Simulation summary

Crystal, Space group, System, Theory, Remark, Result
orthorhombic Pd5Si, Cmcm, "Pb_Si, 1 out of 6", PBEsol, -, DOS near EF (about ±0.4 eV) 0.757 states/eV per atom
trigonal Au7Ag2, P-31m, "neutral Ar_i, periodic cell with 27 atoms", N12, doubtful, DOS near EF (about ±0.4 eV) 0.285 states/eV per atom
tetragonal HfZr4Zn3, P4/mmm, -, HSE06, -, DOS near EF (about ±0.4 eV) 0.577 states/eV per atom
hexagonal PtAu15, P-6m2, "Zn_Au (site 2 of 5), 2.22% Zn substitution", r2SCAN+SOC, -, DOS near EF (about ±0.4 eV) 0.316 states/eV per atom
TiTa4, R-3m, "Hf substituting for Ti, 1 in 7", HSE06, -, DOS near EF (about ±0.4 eV) 1.155 states/eV per atom
monoclinic NbMo2Al12, Cm, -, WC, -, DOS near EF (about ±0.4 eV) 0.423 states/eV per atom
monoclinic ordered W0.5Mo0.5STe, P2_1/m, "P_S (next to 3 W), 1 out of 8", optPBE-vdW, -, DOS near EF (about ±0.4 eV) 0.388 states/eV per atom
tetragonal SrMgIn3, I-4m2, "Pb_In (5-fold site), 1 out of 15", HSE12s, -, DOS near EF (about ±0.4 eV) 0.260 states/eV per atom
hexagonal Zr5Ge4, P6_3/mcm, "Ta_Zr (7-fold site), 1 out of 20", vdW-DF3-opt2, -, DOS near EF (about ±0.4 eV) 0.487 states/eV per atom
rhombohedral CaNi2RuO6, R3, -, optB88-vdW+U, doubtful, DOS near EF (about ±0.4 eV) 0.548 states/eV per atom; spin polarization ratio near the Fermi energy -29.38 %; largest on-site spin moment 1.604 μB
Sc5BiTe4, C2/m, "Se substituting for Te (site 1 of 2), 1 in 12", HSEsol, -, DOS near EF (about ±0.4 eV) 0.443 states/eV per atom
rocksalt LaTe, Fm-3m, -, LAK, -, DOS near EF (about ±0.4 eV) 0.617 states/eV per atom
orthorhombic Cu4CrFeSi2Se8, Amm2, -, SOGGA11, -, DOS near EF (about ±0.4 eV) 0.370 states/eV per atom; spin polarization ratio near the Fermi energy 6.60 %; largest on-site spin moment 3.565 μB
cubic Ti6Ir7Al16, Fm-3m, "Ni_Al (13-fold site), 1 out of 16", PBEsol, -, DOS near EF (about ±0.4 eV) 0.612 states/eV per atom
cubic Ba2IrMnO6, Fm-3m, "neutral V_Mn, periodic cell with 40 atoms", r2SCAN, doubtful, DOS near EF (about ±0.4 eV) 0.372 states/eV per atom; spin polarization ratio near the Fermi energy 45.91 %; net spin magnetization integrated over the cell 21.4 μB
orthorhombic Ca2AgGa6Sn, C222, "Sr_Ca, 1 out of 6", r2SCAN, -, DOS near EF (about ±0.4 eV) 0.224 states/eV per atom